Computed values

formula	case	functional	shortest bond length Si-N [Å]	longest bond length Si-N [Å]
clean β-Si3N4(10-10) surface	surface Si atom (bonded to 3 N; 0.1 Å below the surface's top heavy atom; one of 3 alike)	r²SCAN+rVV10	1.63	1.65